Computed values

Compound & Space group & System & Functional & Result \\
\hline
trigonal ZrTi5C6 (zirconium titanium carbide) & P-3m1 & neutral V_{C} defect (site 2 of 3), 48-atom cell & DFT-PBEsol & electronic DOS in a window of about ±0.4 eV centered on the Fermi energy 0.206 states/eV per atom \\
hexagonal CaCo3B2 (calcium cobalt boride) & P6/mmm & - & DFT-PBEsol & electronic DOS in a window of about ±0.4 eV centered on the Fermi energy 0.499 states/eV per atom \\
tetragonal intermetallic Mg3Pt12Bi & P4/mmm & neutral V_{Mg} defect (site 2 of 2), 32-atom cell & DFT-r2SCAN & electronic DOS in a window of about ±0.4 eV centered on the Fermi energy 0.686 states/eV per atom \\
alpha-Ti & P63/mmc & - & DFT-HSE06 & electronic DOS in a window of about ±0.4 eV centered on the Fermi energy 0.686 states/eV per atom \\
tetragonal ScTiSi (scandium titanium silicide) & P4/nmm & vanadium-for-Ti substitution, 1 in 8 & DFT-r2SCAN & electronic DOS in a window of about ±0.4 eV centered on the Fermi energy 0.798 states/eV per atom \\
hexagonal intermetallic YCu3Al2 & P6/mmm & neutral N_{i} defect, 36-atom cell & r2SCAN+SOC & electronic DOS in a window of about ±0.4 eV centered on the Fermi energy 0.382 states/eV per atom \\
monoclinic Pt5Ge (platinum germanide) & C2/m & neutral V_{Pt} defect (next to 1 Ge and 11 Pt), 36-atom cell & DFT-r2SCAN & electronic DOS in a window of about ±0.4 eV centered on the Fermi energy 0.740 states/eV per atom \\
tetragonal intermetallic Ba9SrCa2 & P4/mmm & - & vdW-DF3-opt1 & electronic DOS in a window of about ±0.4 eV centered on the Fermi energy 1.504 states/eV per atom \\
monoclinic Zr2Sn3S3Se7 & Cm & - & rVV10 & electronic DOS in a window of about ±0.4 eV centered on the Fermi energy 0.278 states/eV per atom \\
Sr3Ca5 & R-3m & - & DFT-r2SCAN & electronic DOS in a window of about ±0.4 eV centered on the Fermi energy 1.098 states/eV per atom \\
tetragonal La2CoPdC (lanthanum cobalt palladium carbide) & P4/mmm & - & DFT-r2SCAN & electronic DOS in a window of about ±0.4 eV centered on the Fermi energy 0.487 states/eV per atom; G_H 36.13 GPa; Hill-averaged Young's modulus 96.86 GPa; elastic stiffness coefficient c11 175.1 GPa; elastic stiffness coefficient c12 63.64 GPa; elastic stiffness coefficient c13 37.34 GPa \\
Hf3Mn2Ag & P4/mmm & Zn substituting for Ag, 1 in 4 & DFT-r2SCAN & electronic DOS in a window of about ±0.4 eV centered on the Fermi energy 0.746 states/eV per atom \\
9R-BaRuO3 & R-3m & H substituting for O (site 1 of 2), 1 in 18 & HISS & electronic DOS in a window of about ±0.4 eV centered on the Fermi energy 0.117 states/eV per atom \\
rhombohedral Pd4Ga3Ge (palladium gallium germanide) & R3 & neutral V_{Ge} defect, 32-atom cell & DFT-PBEsol & electronic DOS in a window of about ±0.4 eV centered on the Fermi energy 0.300 states/eV per atom \\
cubic Li3BaNb4O12 (lithium barium niobium oxide) & Im-3 & Au_{Li} defect, 1 in 6 & DFT-HSE06 & electronic DOS in a window of about ±0.4 eV centered on the Fermi energy 0.126 states/eV per atom \\
tetragonal La8GeSe7 & I4/mmm & neutral Ge_{Se} defect (site 1 of 3), 32-atom cell & DFT-r2SCAN & electronic DOS in a window of about ±0.4 eV centered on the Fermi energy 0.482 states/eV per atom \\